Computed values

When an O atom (neighbours Ga at 1.88 Å (which has 4 O), Ga at 2.00 Å (5 O), In at 2.18 Å (5 O), In at 2.28 Å (5 O); 2.24 Å from the defect) at an O vacancy (charge 0; the missing O was bonded to 3 In; nearest metals In at 1.7 Å, In at 2.1 Å, In at 2.4 Å, Ga at 2.9 Å and Ga at 3.5 Å) in a-InGaZnO4 (cooling rate 3 K/ps) is calculated with r2SCAN with a full core hole (remark: such values missed their lab check; a learned potential made the glass), the shift of the onset of the O K-edge absorption (relative to the same atom without the defect) is -0.63 eV and the shift of the centroid of the O K-edge absorption (relative to the same atom without the defect) is -0.37 eV.